Calculated properties

gaseous WO2I2 (name: diiododioxotungsten) was studied in binary-encounter-Bethe (BEB) theory on G0W0 levels//ωB97X-D3(BJ) (remark: not checked against measurements), where its electron-impact ionization rate coefficient (Maxwellian electrons, kT = 2 eV) equals 5e-16 m³/s, its electron-impact ionization rate coefficient (Maxwellian electrons, kT = 3 eV) equals 4.2e-15 m³/s, its electron-impact ionization rate coefficient (Maxwellian electrons, kT = 5 eV) equals 2.7e-14 m³/s and its electron-impact ionization rate coefficient (Maxwellian electrons, kT = 10 eV) equals 1.3e-13 m³/s.
Within binary-encounter-Bethe (BEB) theory on Hartree-Fock orbitals with an ωB97M-V threshold, gaseous Ru(CO)(tBu-dad) (name: carbonyl(1,4-di-tert-butyl-1,4-diazabutadiene)ruthenium) (remark: not checked against measurements; a ground state's spin is unsure) is found to have an electron-impact ionization rate coefficient (Maxwellian electrons, kT = 2 eV) of 2e-15 m³/s, an electron-impact ionization rate coefficient (Maxwellian electrons, kT = 3 eV) of 1e-14 m³/s, an electron-impact ionization rate coefficient (Maxwellian electrons, kT = 5 eV) of 5.3e-14 m³/s and an electron-impact ionization rate coefficient (Maxwellian electrons, kT = 10 eV) of 2.5e-13 m³/s.
Within binary-encounter-Bethe (BEB) theory on Hartree-Fock orbitals with an ωB97M-V threshold, gaseous InI3 (name: indium triiodide) (remark: not checked against measurements) is found to have an electron-impact ionization rate coefficient (Maxwellian electrons, kT = 2 eV) of 9.7e-16 m³/s.
Within binary-encounter-Bethe (BEB) theory on G0W0 levels//ωB97X-D3(BJ), gaseous TiF4(NMe3) (name: tetrafluoro(trimethylamine)titanium) (remark: not checked against measurements) is found to have an electron-impact ionization rate coefficient (Maxwellian electrons, kT = 2 eV) of 1.2e-16 m³/s, an electron-impact ionization rate coefficient (Maxwellian electrons, kT = 3 eV) of 1.5e-15 m³/s, an electron-impact ionization rate coefficient (Maxwellian electrons, kT = 5 eV) of 1.4e-14 m³/s and an electron-impact ionization rate coefficient (Maxwellian electrons, kT = 10 eV) of 9.4e-14 m³/s.